Calculated properties

With r2SCAN with semicore states, we obtain for an O atom (bonded to 2 In, 1 Ga and 1 Zn at 1.90 to 2.35 Å) in low-density a-InGaZnO$_{4}$ (ρ = 5.24 g/cm³) (quenched structure 7, no defects) (remark: such values missed their lab check; a learned potential made the glass) a ¹⁷O QCC (C_Q) of 4.90 MHz.